First-principles data

- Fe4Ir2InSi (space group P-4m2, #115): DFT (r2SCAN) resistivity–mean free path product along the worst axis 15.9 ×10⁻¹⁶ Ω m², degree of spin polarization of the current 55 %
- La5Sb4S (space group I4/m): r2SCAN+rVV10 resistivity–mean free path product along the worst axis 43.0 ×10⁻¹⁶ Ω m²
- BaAg2BS4 (space group I-42m): DFT (r2SCAN) resistivity–mean free path product along the worst axis 31.8 ×10⁻¹⁶ Ω m²
- TiMnFe2 (space group P4/mmm, #123): DFT (r2SCAN) resistivity–mean free path product along the worst axis 11.0 ×10⁻¹⁶ Ω m², degree of spin polarization of the current -16 %
- SrAu (space group Cmcm, #63): DFT (r2SCAN) resistivity–mean free path product along the worst axis 22.7 ×10⁻¹⁶ Ω m²
- CaCuP2 (space group Cmcm): DFT (r2SCAN) resistivity–mean free path product along the worst axis 159 ×10⁻¹⁶ Ω m²
- SrZr5N7 (space group Cmcm, #63): DFT (r2SCAN) resistivity–mean free path product along the worst axis 582 ×10⁻¹⁶ Ω m²
- CaNi4Ge (space group Cmmm): DFT (r2SCAN) resistivity–mean free path product along the worst axis 17.2 ×10⁻¹⁶ Ω m²
- Ba3Zn3Al (space group C2/m, #12): DFT (r2SCAN) resistivity–mean free path product along the worst axis 66.6 ×10⁻¹⁶ Ω m²
- Mg6In2Sn (space group P4_2/mnm, #136): DFT (r2SCAN) resistivity–mean free path product along the worst axis 12.9 ×10⁻¹⁶ Ω m²
- YNi2Zn9 (space group I4_1/amd, #141): DFT (r2SCAN) resistivity–mean free path product along the worst axis 19.4 ×10⁻¹⁶ Ω m²
- Pd15AlSn4 (space group P4/mmm, #123): DFT (r2SCAN) resistivity–mean free path product along the worst axis 29.0 ×10⁻¹⁶ Ω m²
- ScZr14Nb (space group Amm2, #38): DFT (r2SCAN) resistivity–mean free path product along the worst axis 39.9 ×10⁻¹⁶ Ω m²
- Ti2NbMo (space group Cmcm, #63): DFT (r2SCAN) resistivity–mean free path product along the worst axis 8.99 ×10⁻¹⁶ Ω m²
- La6CoCu2 (space group P21/c): DFT (r2SCAN) resistivity–mean free path product along the worst axis 36.8 ×10⁻¹⁶ Ω m²
- Pd8Au2Se (space group Imm2, #44): DFT (r2SCAN) resistivity–mean free path product along the worst axis 24.5 ×10⁻¹⁶ Ω m²
- Ti5Ru4Zn (space group P4/mmm): DFT (r2SCAN) resistivity–mean free path product along the worst axis 44.3 ×10⁻¹⁶ Ω m²
- YAg2Te3 (space group C2/m, #12): r2SCAN+rVV10 resistivity–mean free path product along the worst axis 77.3 ×10⁻¹⁶ Ω m²
- Mg2ZnAl2 (space group P4/mbm, #127): DFT (r2SCAN) resistivity–mean free path product along the worst axis 15.1 ×10⁻¹⁶ Ω m²
- Nb3Be2 (space group P4/mbm, #127): DFT (r2SCAN) resistivity–mean free path product along the worst axis 10.8 ×10⁻¹⁶ Ω m²
- IrPdZnIn (space group Pmmm, #47): DFT (r2SCAN) resistivity–mean free path product along the worst axis 21.3 ×10⁻¹⁶ Ω m²
- Ti4V3 (space group P2_1/m, #11): DFT (r2SCAN) resistivity–mean free path product along the worst axis 22.5 ×10⁻¹⁶ Ω m²
- ordered BaMg0.5Zn1.5Ge2 (space group P-4m2, #115): DFT (r2SCAN) resistivity–mean free path product along the worst axis 146 ×10⁻¹⁶ Ω m²
- ordered Mn2In0.5Ga0.5C (space group P-6m2, #187): DFT (r2SCAN) resistivity–mean free path product along the worst axis 70.8 ×10⁻¹⁶ Ω m²
- ScRu6Ga5 (space group Immm, #71): DFT (r2SCAN) resistivity–mean free path product along the worst axis 13.8 ×10⁻¹⁶ Ω m², degree of spin polarization of the current -3 %
- MnCuGaAl (space group Pmmm, #47): DFT (r2SCAN) resistivity–mean free path product along the worst axis 11.7 ×10⁻¹⁶ Ω m², degree of spin polarization of the current 43 %
- Mg2Pd5Cu (space group Pbam, #55): DFT (r2SCAN) resistivity–mean free path product along the worst axis 16.0 ×10⁻¹⁶ Ω m²
- Zr6PtSb2 (space group P-62m): DFT (r2SCAN) resistivity–mean free path product along the worst axis 53.2 ×10⁻¹⁶ Ω m²
- Nb3V8In (space group P3m1, #156): DFT (r2SCAN) resistivity–mean free path product along the worst axis 32.0 ×10⁻¹⁶ Ω m²
- Au7Sb3 (space group Immm): DFT (r2SCAN) resistivity–mean free path product along the worst axis 16.6 ×10⁻¹⁶ Ω m²
- LaPtIn2 (space group Cmcm, #63): DFT (r2SCAN) resistivity–mean free path product along the worst axis 36.9 ×10⁻¹⁶ Ω m²
- Y5Cu2Ag (space group I4/mcm, #140): DFT (r2SCAN) resistivity–mean free path product along the worst axis 29.0 ×10⁻¹⁶ Ω m², degree of spin polarization of the current -22 %